First-principles data

- wurtzite-structure ZnO containing 4.17 at.% sodium and 4.17 at.% boron relative to total cations, stress-free, one quasi-random Zn44Na2B2O48 cell: PBEsol (remark: not checked against measurements) longitudinal sound speed along c at open circuit 6.41 km/s
- amorphous InGaZnO4 with a low mass density of 4.75 g cm⁻³, H atom (of a hydroxyl; nearest O at 0.962 and 3.14 Å; its O has Ga at 1.98 Å (which has 4 O), In at 2.32 Å (5 O)) at interstitial H (charge -1; as a hydroxyl; nearest metals Ga at 2.6 Å, In at 2.9 Å, In at 3.0 Å, Ga at 3.8 Å and Zn at 3.8 Å): r2SCAN (remark: such values missed their lab check, which had only other elements; a learned potential made the glass; metals trap two of the electrons, and in HSE06 such forms are almost never as stable as charge +1) quadrupole coupling C_Q of ²H 0.319 MHz, field-gradient asymmetry η 0.02
- TiN(110)/w-AlN(0001)/TiN(110) heterostructure under short-circuit boundary conditions, 8 cation planes thick, rock-salt TiN strained to fit the film, abrupt single-domain model: PBEsol on r2SCAN+rVV10 geometries (remark: the same calculation in r2SCAN+rVV10 missed its lab check; the electrode is strained by up to 6.0%; includes any change in the interface's bonding) change in the electron barrier on polarization switching (pointing away from the electrode minus toward it) 1.38 eV
- H2O on fully dehydroxylated α-quartz SiO2(0001), closed by siloxane bridges, coverage 0.70 per nm², intact: HSE06-D3//r2SCAN+rVV10 (remark: not checked against measurements) adsorption energy (negative if bound) -0.18 eV
- Si:Tl (Fd-3m, [Tl] = 7.7×10²⁰ cm⁻³, 1.56% of Si sites), periodic array of neutral dopants, at the undoped r2SCAN lattice, no spin-orbit coupling: HSE06 on r2SCAN geometries (remark: not checked against measurements) spectral weight kept by the unfolded band (at the Fermi surface) 65 %, share of the band on Tl (at the Fermi surface) 12 %, share of the band on the replaced atom before doping (at the Fermi surface) 1.6 %
- aqueous reaction of the F⁻ ion with B(OH)F-OSi(OH)3 (a cluster representing borosilicate glass) that breaks the B-O bond, 3 further explicit waters, etchant at 1 mol/L, associative path: B3LYP-D4/C-PCM (remark: this method missed its lab check; rough, as its top isn't a saddle) Gibbs energy rise at 25 °C (between the two points that set ωB97M-V's barrier) 92.5 kJ/mol
- SiF3 + NCO⁺ product channel in the gas-phase dissociation of SiF3(NCO)⁺: ωB97M-V//ωB97X-D3(BJ) (remark: not checked against measurements) dissociation energy at 0 K 5.33 eV
- monoclinic HfO2 (P21/c), In on Hf's site, charge -1, no free-carrier scattering, 1e20 defects/cm³: r2SCAN + T-matrix and Boltzmann transport (remark: this method missed its lab check on dopants that give free carriers; the host's anharmonic force constants fit less well than usual) mean phonon-defect scattering rate from the mass change alone (1.5 THz) 0.15 ns⁻¹, mean phonon-defect scattering rate from the mass change alone (2 THz) 0.53 ns⁻¹, mean phonon-defect scattering rate from the mass change alone (3 THz) 3.9 ns⁻¹, mean phonon-defect scattering rate from the mass change alone (4 THz) 16 ns⁻¹, mean phonon-defect scattering rate from the mass change alone (6 THz) 26 ns⁻¹, mean phonon-defect scattering rate from the mass change alone (8 THz) 37 ns⁻¹
- reaction Rh(CH2CHCH)* → Rh* + CH2CHCH* on Si-terminated MnP-type RhSi(011) (axes b < a < c): optB88-vdW//rev-vdW-DF2 (remark: this method puts whole depositions too far uphill) reaction energy (each species adsorbed separately) 0.21 eV
- clean CoSi2(111) with the surface stacking sequence Si/Co/Si, C atom (bonded to 3 F and C; 2.9 Å above the adsorbate-free surface's top heavy atom) of intact adsorbed hexafluoroacetylacetone (enol), coverage 0.91 per nm²: RPBE ΔSCF on r2SCAN+rVV10 geometries (remark: not checked against measurements) core-level C 1s binding-energy shift (relative to C bonded to 3 F and C in gaseous Hhfac, 1.34, 1.34, 1.34 and 1.52 Å from its heavy neighbours, after adding the adsorbate-free surface's work function) -2.63 eV
- surface reaction Mo(C2H5)F3_ads → MoF3_ads + C2H5_ads over Mo(110): r2SCAN+rVV10//rev-vdW-DF2 (remark: this method puts whole depositions too far uphill) reaction energy (each species adsorbed separately) -0.28 eV
- Cl⁻ + NbF2 dissociation channel of isolated NbF2Cl⁻: ωB97M-V//ωB97X-D3(BJ) (remark: not checked against measurements; a ground state's spin is unsure) dissociation energy at 0 K 2.13 eV
- clean RuAl(110) slab, surface Ru atom (bonded to H, 6 Al and 4 Ru; 0.1 Å above the adsorbate-free surface's top heavy atom; one of 2 alike) beside reacted SiH3(NiPr2) (split into C6H15NSi (on Al and Ru) and 2 × H (on Ru)), coverage 1.00 per nm²: r2SCAN ΔSCF on r2SCAN+rVV10 geometries (remark: its lab check passed, but had no case like this; other products may be lower) core-level Ru 3d5/2 binding-energy shift (relative to the substrate's own line) -0.01 eV, initial-state part of the Ru 3d5/2 shift (relative to the substrate's own line) 0.07 eV, final-state (screening) part of the Ru 3d5/2 shift (relative to the substrate's own line) -0.08 eV
- gas-phase dissociative electron attachment e⁻ + IrCp(PF3) → Ir(PF3) + Cp⁻: PBE0-D3(BJ)//ωB97X-D3(BJ) (remark: not checked against measurements; a ground state's spin is unsure) thermochemical threshold energy at 0 K 1.56 eV
- otherwise H-covered Ge(110), gain peak (mostly the Ge-H stretch of GeH bonded to three Ge) in the infrared difference spectrum (after less before, reacting groups only, field normal to the surface, 20 cm-1 line width) of the step GeH3* → GeH* + H2(g) (at two bonded surface atoms (Ge-GeH3 and Ge-H)), 1.4 nm² cell: r2SCAN+rVV10 (remark: not checked against measurements; this method's intensities are noisy on Si and Ge, and weak ones by twofold or more; the product may have lower forms) infrared intensity gained (per cell, as that of one line of the same height) 5.3 km/mol
- corundum (alumina), Zn_i, charge +2, no free-carrier scattering, 1e20 defects/cm³, 300 K, relaxation-time approximation: r2SCAN + T-matrix and Boltzmann transport (remark: this method missed its lab check on dopants that give free carriers; the defect's scattering is probably a little low) phonon frequency (below which 50% of the heat is carried) 3.9 THz, phonon mean free path (below which 50% of the heat is carried) 56 nm